Computed values

Formula	Symmetry	Case	Method	Volume [Å³ per atom]
PtNi3Cu2Al4	P3m1	biaxially strained by -0.5% in the (10-10) plane	PET-OMat-S (machine-learned potential)	13.9
InGaAl4N6	P3m1	biaxially strained by +0.75% in the (0001) plane	DFT (PBEsol)	11.5